{"compound": "Ni₂SiO₄ spinel", "system": "biaxially strained by -0.8% in the (110) plane", "method": "TASK", "magnetic moment [μB per atom]": 0.57}
{"compound": "AuPd₂In₃", "space_group": "P4/mmm", "method": "PET-MAD-S 1.6 (machine-learned potential)", "formation energy [eV per atom]": -0.40}
{"compound": "ZnIn₂ZrN₄", "space_group": "I-4", "method": "DFT (PBEsol)", "lowest optical phonon at the zone centre (negative if imaginary) [cm⁻¹]": 127.1, "mean electronic relative permittivity": 7.335, "long-wavelength refractive index (mean over directions)": 2.708}
{"compound": "HfMoC2", "space_group": "P63/mmc", "method": "HSE12+SOC", "computed band gap [eV]": 0.00}
{"compound": "BaSi₂", "space_group": "P6/mmm", "system": "+1% [11-20] uniaxial strain", "method": "BEEF-vdW", "density of states within about 0.2 eV of the Fermi level [states/eV per atom]": 0.621, "mean Fermi velocity [10⁵ m/s]": 5.464, "energy relative to the unstrained cell [meV/atom]": -0.489, "uniaxial stress, positive in tension [GPa]": -0.173}
{"compound": "ordered Mo₀.₃₇₅W₀.₆₂₅", "space_group": "I-4m2", "method": "r2SCAN+SOC", "volume [Å³ per atom]": 15.8}
{"compound": "Al₂SnSe", "space_group": "I-42d", "system": "under biaxial strain of +3% in the (110) plane, other dimensions fixed", "method": "DFT (PBEsol)", "remark": "doubtful", "static dielectric constant": 18.2}
{"compound": "ScInAl₂N₄", "space_group": "Cm", "method": "DFT-LDA", "computed band gap [eV]": 2.06}
{"compound": "Co₃Ag₂Ru₃", "space_group": "P3m1", "method": "r2SCAN+rVV10", "remark": "not the ground state", "density of states within about 0.2 eV of the Fermi level [states/eV per atom]": 0.823, "spin polarisation near the Fermi level [%]": 0.82, "largest spin moment on one atom [μB]": 2.092}
{"compound": "FeC₂N₂S₂", "space_group": "C2/m", "system": "uniaxial [100] strain of +1.5%, laterally clamped", "method": "r2SCAN+rVV10", "remark": "not the ground state", "mean distance to the nearest neighbour [Å]": 1.425, "shortest distance from S to its first shell of neighbours [Å]": 1.645, "longest distance from S to its first shell of neighbours [Å]": 1.645}
{"compound": "Y₄Zr₂C₅N", "space_group": "Cm", "method": "DFT (r2SCAN)", "density [g/cm³]": 5.675, "mean distance to the nearest neighbour [Å]": 2.417, "lattice constant a [Å]": 18.30, "lattice constant b [Å]": 3.459, "lattice constant c [Å]": 5.989, "β of the conventional cell [°]": 109.1}
{"compound": "HfV₄Mo₃", "space_group": "P4/mmm", "method": "DFT (PBEsol)", "lowest optical phonon at the zone centre (negative if imaginary) [cm⁻¹]": 108.2, "resistivity from phonons at 300 K (in the basal plane) [μΩ cm]": 25.07, "resistivity from phonons at 300 K (along c) [μΩ cm]": 26.41, "electron-phonon coupling constant λ": 1.033, "electrons' mean free path at 300 K [nm]": 2.634}